Q: What does r²SCAN give for Mg substituting for Ca in CaCu2O3 (Pmmn) (1 in 8)?
A: The substitution energy is 0.9 eV.

Task: estimate the PBEsol result for the (010) surface of IrRhAl4 (C2/m) (7.1 Å film).
Answer: work function 4.6 eV

Task: estimate the r²SCAN result for neutral B_i in dicobalt germanide (P4/nmm) (Co-rich environment, 24 atoms per supercell) (remark: doubtful: it includes the strain energy of another functional's geometry).
Answer: defect formation energy 1.4 eV

Q: What does r²SCAN give for neutral Ge_i in ordered Sn0.25Ge0.1875Si0.5625 (Pm) (32 atoms per supercell, pure elements as reference) (remark: doubtful)?
A: The defect formation energy is 3.5 eV.

Task: estimate the PET-OMat-S (machine-learned potential) result for CoNi (P-6m2).
Answer: volume 11 Å³/atom

Task: estimate the PBEsol result for powellite (calcium molybdenum oxide).
Answer: elastic constant C44 34.04 GPa, Poisson's ratio (Hill average) 0.301, longitudinal speed of sound in a polycrystal 5.522 km/s, transverse speed of sound in a polycrystal 2.944 km/s and elastic Debye temperature 419.1 K
Experimentally, it has a C44 of 36.9 GPa (tetragonal 4/m, single crystal), a Poisson's ratio of 0.29, a longitudinal speed of sound of 5.634 km/s (293 K, Hill average from single-crystal elastic constants), a transverse speed of sound of 3.066 km/s (tetragonal, single crystal, 298 K, Hill average of single-crystal constants, adiabatic, ultrasonic pulse) and a Debye temperature of 432.8 K (298 K, from elastic constants, Hill average from single-crystal elastic constants, ultrasonic pulse).

Task: estimate the rMS-RPBEl result for the (100) face of YTi2Al4 (I4/mmm) (6.8-Å-thick slab).
Answer: density of states within about 0.2 eV of the Fermi level 1.062 states/eV per atom

Task: estimate the HISS result for ScAg8 (I4/mmm).
Answer: density of states within about 0.2 eV of the Fermi level 0.330 states/eV per atom